Computed values

According to rev-vdW-DF2, the band of the O-H stretch of weakly hydrogen-bonded OH bonded to Si (the lower in wavenumber of 2 such; 3 modes per cell) at the reacting site before the step O-SiMe3* + AlCl3 → O-AlCl2* + SiMe3Cl (earlier: SiMe3(NMe2) binds at O-H and loses NMe2 as HNMe2) on α-cristobalite SiO2(101) with 4.9 single silanols per nm² (1.6 nm² cell) (remark: such values missed their lab check in r2SCAN+rVV10) has an intensity-weighted mean harmonic frequency of 3535 1/cm.
According to r2SCAN+rVV10, the band of the bend of SiH bonded to Ge and two Si (2 modes per cell) beside the reacting site before the step B2H6(g) → BH3* + BH3(g) (at two bonded surface atoms (bare Ge and bare Ge)) on otherwise H-saturated Si(110) surface (supercell cross-section 1.3 nm²) has an intensity-weighted mean harmonic frequency of 620 1/cm and an ω_harm (D in place of H) of 459 1/cm.
At the HSE06 level, the Cl–O complex (Cl_S–O_S) in 2H-MoS₂ [P6₃/mmc, #194] (2H polytype, at the measured lattice, charge +1, C3v symmetry, local vibrational mode: the 2nd highest of 3, 2-fold degenerate) shows a wave number within the harmonic approximation of 515 1/cm.
According to HSE06 at r2SCAN's lattice, the Na–S complex (Na_Zn–S_O) in wurtzite ZnO (charge +1, C1 symmetry, local vibrational mode: the highest of 3 found about its light atoms, mainly a stretch of O-S) (remark: its lab check passed, but had no case like this) has a wave number within the harmonic approximation of 713 1/cm.